Calculated properties

Q: What does mBEEF give for iridium replacing germanium (IrGe) in tetragonal GeS2 (#122) (1 in 10) (remark: doubtful: it includes the strain energy of another functional's geometry)?
A: The substitution energy is 2.70 eV.

Q: What does DFT (PBEsol) give for potassium replacing strontium (KSr) in rhombohedral SrLa2SnO6 (#148) (1 in 4)?
A: The substitution energy is 4.65 eV.

Task: estimate the PET-OMat-S (machine-learned potential) result for Nb substituting for Hf in HfZr2Ru3 (P4/mmm) (1 in 4).
Answer: substitution energy 1.27 eV

Q: What does rVV10 give for indium replacing tin (InSn) in trigonal TiSnTaSe6 (#156) (1 in 4)?
A: The substitution energy is 0.08 eV.

Q: What does HSE06 hybrid DFT give for hydrogen replacing oxygen (HO) (site 2 of 5) in orthorhombic SiO2 (#36) (1 in 16)?
A: The substitution energy is 6.93 eV.

Q: What does BEEF-vdW give for cobalt replacing germanium (CoGe) in L12 Ni3Ge (1 in 8) (remark: doubtful: it includes the strain energy of another functional's geometry)?
A: The substitution energy is 1.67 eV.

Q: What does OFR2 give for silicon replacing antimony (SiSb) in rhombohedral Y8Sb3Te4S (#166) (1 in 6) (remark: doubtful: it includes the strain energy of another functional's geometry)?
A: The substitution energy is 0.37 eV.

Task: estimate the r²SCAN+rVV10 result for mercury replacing gallium (HgGa) in cubic RuCoGaGe (#216) (1 in 8).
Answer: substitution energy 2.09 eV

Task: estimate the HSE06 hybrid DFT result for nickel replacing rhodium (NiRh) (11-fold site) in hexagonal SrRh6Sb3As (#187) (1 in 18).
Answer: substitution energy 0.99 eV

Q: What does r2SCAN meta-GGA give for Cd substituting for Pd in CaPd2Au4 (I4/mmm) (1 in 8)?
A: The substitution energy is -0.46 eV.

Task: estimate the HSE06 hybrid DFT result for calcium replacing copper (CaCu) in orthorhombic Cu2ZnSiS4 (1 in 8) (remark: doubtful: it includes the strain energy of another functional's geometry).
Answer: substitution energy -0.40 eV

Task: estimate the HSE06 hybrid DFT result for Au substituting for Pd in YScPd (Pnma) (1 in 8).
Answer: substitution energy 0.09 eV

Q: What does DFT (PBEsol) give for sodium replacing silicon (NaSi) in tetragonal Nb3Si2 (#127) (1 in 12)?
A: The substitution energy is 4.70 eV.

Q: What does HSE06 hybrid DFT give for Ge substituting for Ga in La3Ga4Cl (I4/mcm) (1 in 16)?
A: The substitution energy is -0.10 eV.

Q: What does r²SCAN+SOC give for zirconium replacing yttrium (ZrY) in monoclinic YScIn2N4 (#11) (1 in 4) (remark: doubtful: it includes the strain energy of another functional's geometry)?
A: The substitution energy is 0.84 eV.

Task: estimate the HSE06 hybrid DFT result for silver replacing copper (AgCu) in hexagonal CaNi3CuB (#191) (1 in 6) (remark: doubtful: it includes the strain energy of another functional's geometry).
Answer: substitution energy 0.17 eV